* tetragonal Ti5CrRh4 [No. 123], (110)-oriented surface, 4.2 Å film: HSE12 (remark: doubtful) average DOS within approximately ±0.2 eV of the Fermi level 0.676 states/eV per atom
* BaBi3 [Pm-3m], (311) surface, 7.6 Å film: DFT-PBEsol (remark: doubtful) average DOS within approximately ±0.2 eV of the Fermi level 0.558 states/eV per atom
* tetragonal Zr2Sn [No. 139], (110)-oriented surface, 13.1 Å film: GAM average DOS within approximately ±0.2 eV of the Fermi level 1.279 states/eV per atom
* V4Ni2P3, (010) film, about 10 Å thick ({10-10} on the underlying hexagonal axes), with W for the outermost V: DFT-r2SCAN average DOS within approximately ±0.2 eV of the Fermi level 0.642 states/eV per atom
* tetragonal CoPtNi2Al4 [No. 99], (110)-oriented surface, 8.1 Å film: DFT-PBEsol average DOS within approximately ±0.2 eV of the Fermi level 0.460 states/eV per atom, spin polarisation near the Fermi level -9.52 %, largest atomic spin magnetic moment 0.512 μB
* CoGa2 [Fddd], (010) surface, 4.3 Å film: DFT-HSE06 average DOS within approximately ±0.2 eV of the Fermi level 0.387 states/eV per atom
* HfZrCuSi4, thin (001)-oriented layer, about 7 Å thick (on the ordered crystal's own axes), with Zn for the outermost Cu: DFT-r2SCAN average DOS within approximately ±0.2 eV of the Fermi level 0.397 states/eV per atom
* orthorhombic Pt3Ni7 [No. 25], (110)-oriented surface, 8.4 Å film: DFT-PBEsol average DOS within approximately ±0.2 eV of the Fermi level 1.702 states/eV per atom, spin polarisation near the Fermi level -62.48 %, largest atomic spin magnetic moment 0.792 μB
* cubic AuSb [No. 225], (110)-oriented surface, 10.0 Å film: DFT (LDA) average DOS within approximately ±0.2 eV of the Fermi level 0.673 states/eV per atom
* Ti4AuZnC2 [P-6m2], (11-20) surface, 4.5 Å film: r²SCAN+SOC average DOS within approximately ±0.2 eV of the Fermi level 0.739 states/eV per atom
* SrPt2ZnGe, thin (100)-oriented layer, about 9 Å thick (on the ordered crystal's own axes), with Pd for the outermost Pt: DFT-HSE06 (remark: doubtful) average DOS within approximately ±0.2 eV of the Fermi level 0.349 states/eV per atom
* NiBiSe, thin (001)-oriented layer, about 9 Å thick: DFT (LDA) average DOS within approximately ±0.2 eV of the Fermi level 0.513 states/eV per atom